Ba2Ni2Sn2N [C2/m]
functional: r²SCAN
remark: metallic, and in good metals electrons carry most of the heat
Pugh's ductility index (B/G): 2.11
longitudinal sound velocity: 3.52 km s⁻¹
transverse speed of sound: 1.90 km s⁻¹
Debye-averaged speed of sound: 2.12 km s⁻¹
characteristic Debye temperature Θ: 217 K
glass limit of κ_lat: 0.48 W m-1 K-1

PbRuTeO6 [P312, #149]
functional: r²SCAN
volume per atom: 14.3 A^3/atom

TmY2N3 [P-3m1, #164]
functional: r²SCAN
electron effective mass m*: 0.22 m0

Cu2MgSiSe2S2 [C2, #5]
functional: r²SCAN
Pugh's ductility index (B/G): 2.53
longitudinal sound velocity: 5.21 km s⁻¹
transverse speed of sound: 2.65 km s⁻¹
Debye-averaged speed of sound: 2.97 km s⁻¹
characteristic Debye temperature Θ: 325 K
glass limit of κ_lat: 0.79 W m-1 K-1